{"compound": "(0001) surface of ruthenium, initially bare, with 11.9 chlorine atoms added per square nanometer", "system": "recoil ejection of Cl from the surface, kick along the outward normal to the Cl atom, which has 1 Cl-Ru bond to the surface and is outermost, 0.76 nm² cell at 0 K, one trajectory after a recoil of 2.976 eV", "method": "r2SCAN molecular dynamics", "height gained by the chlorine atom after 14.65 fs [Å]": 0.56, "height gained by the chlorine atom after 28.03 fs [Å]": 1.01, "height gained by the chlorine atom after 47.21 fs [Å]": 1.54, "height gained by the chlorine atom after 71.15 fs [Å]": 2.07, "height gained by the chlorine atom after 97.94 fs [Å]": 2.56}